Calculated properties

* LaCo2Cu3 (Cmmm, #65), double counting: fixed, bands: pbesol, kelvin: 600: PBEsol+DMFT at 600 K with a fixed double counting share of the density of states projected onto magnetic ions at the poorer gap edge in dynamical mean-field theory (0 if there is no gap or a wide band sets it) 0.00 %